DFT results

## Ca2Au2Zn3 in C2/m, #12
DFT-r2SCAN results
Au quadrupolar coupling magnitude: 244 MHz
highest-frequency Au NQR line: 123 MHz